When NaMnSb (sodium manganese antimonide) (space group P4/nmm) is calculated with DFT (PBEsol) (remark: not the ground state), the lowest optical-branch frequency at the BZ center (negative for an imaginary mode) is 36.59 1/cm. We ran DFT (r2SCAN) on Al1 As4 In4 Sb1 (space group R3m) and found that its E$_{f}$ is -0.4 eV atom⁻¹.